First-principles data

## [Mn(C3H2O4)(H2O)4]+ in aqueous media, octahedral, quintet, ligand bound by 2 carboxyl O; ligand, in any protonation state: malonate
ωB97M-V/SMD//B3LYP-D4 with no outer waters results
Wiberg bond order of the Mn–O(carboxyl) bond: 0.53
lowest Mn–OH2 Wiberg bond index: 0.16
greatest Mn–Ow Wiberg index among the water ligands: 0.27